Computed values

1. gallium mononitride (GaN), nitrogen self-interstitial adjacent to the nitrogen self-interstitial (N_i–N_i), charge +1, spin 1/2, about C1 symmetry, nucleus: Ga with 4 N at 1.85 to 2.01 Å and 2 Ga at 2.72 to 2.73 Å, 1.85 Å from the atom with the most spin: HSE (remark: the isotropic part lacks core polarization) principal ⁶⁹Ga hyperfine value (smallest in size) 39.5 MHz, principal ⁶⁹Ga hyperfine value (middle in size) 43.4 MHz, principal ⁶⁹Ga hyperfine value (largest in size) 52.8 MHz